When V₂O₃F₃ (space group P1) is calculated with hybrid DFT (HSE06), the highest V on-site moment magnitude within atom-centered spheres is 0.76 μ_B and the highest O on-site moment magnitude within atom-centered spheres is 0.12 μ_B.

We ran DFT (r2SCAN) on TiNb5Pt2 (space group P-4m2) and found that its shear modulus is 93.5 GPa, its Young's modulus (Y) is 244 GPa, its Poisson's ratio (μ) is 0.31, its density ρ is 11 g cm⁻³, its bulk modulus of elasticity is 211 GPa and its universal elastic anisotropy index is 0.47.

When Gd₄CoCd (space group F4̄3m) is calculated with DFT (r2SCAN), the shear modulus is 23.9 GPa, the Young's modulus (Y) is 61.8 GPa, the Poisson's ratio (μ) is 0.29, the density ρ is 8.43 g cm⁻³, the bulk modulus of elasticity is 49.9 GPa and the universal elastic anisotropy index is 0.02.

We ran DFT (r2SCAN) on Ir₄Zn (space group I4/m) and found that its product of resistivity and electron mean free path along the least favourable axis is 17.8 ×10⁻¹⁶ Ω m².

When americium triiodide (space group Cmcm) is calculated with hybrid DFT (HSE06), the computed bandgap is 0.64 eV.

When AgVF₆ (space group R3̄) is calculated with r2SCAN shifted to the HSE06 gap, the no(589 nm) is 2.92 and the c-axis refractive index at 589 nm is 3.15.

When ZrZn₃ (space group P6₃/mmc) is calculated with DFT (r2SCAN), the 11 component of the elastic stiffness tensor in Voigt notation is 156 GPa, the 12 component of the elastic stiffness tensor in Voigt notation is 100 GPa, the 13 component of the elastic stiffness tensor in Voigt notation is 74.1 GPa, the 33 component of the elastic stiffness tensor in Voigt notation is 202 GPa and the 44 component of the elastic stiffness tensor in Voigt notation is 54.9 GPa.

When Sr₅Bi₂Te₂S₆ (space group P3̄m1) is calculated with r2SCAN+rVV10, the 11 component of the elastic stiffness tensor in Voigt notation is 88.5 GPa, the 12 component of the elastic stiffness tensor in Voigt notation is 23.5 GPa, the 13 component of the elastic stiffness tensor in Voigt notation is 24.5 GPa, the 33 component of the elastic stiffness tensor in Voigt notation is 52.7 GPa, the 44 component of the elastic stiffness tensor in Voigt notation is 24.6 GPa and the 14 component of the elastic stiffness tensor in Voigt notation is 9.4 GPa.

We ran hybrid DFT (HSE06) on GeF₃ (space group P4₂/mcm) and found that its computed bandgap is 5.42 eV.

We ran DFT (r2SCAN) on YCoGa5 (space group P4/mmm) and found that its ħω_p (intraband, unscreened) is 4.76 eV, its lowest of the three principal unscreened plasma energies is 3.64 eV, its lowest-energy plasmon is 14.85 eV, its solar absorptance αs (opaque) is 41 %, its luminous transmittance T_lum for a 10 nm thin film is 15 % and its spectral width of the hyperbolic regime is 0.00 eV.

When CsNiNbO₂F₄ (space group C2) is calculated with r2SCAN+U, the electron effective mass perpendicular to the bc plane is 0.70 m0, the conduction-band effective mass along b is 17 m0 and the electron effective mass me* along the c direction is 36 m0.

We ran DFT (r2SCAN) on Nb₃AlB₄ (space group Pmmm) and found that its 44 component of the elastic stiffness tensor in Voigt notation is 132 GPa, its 55 component of the elastic stiffness tensor in Voigt notation is 91.1 GPa and its 66 component of the elastic stiffness tensor in Voigt notation is 202 GPa.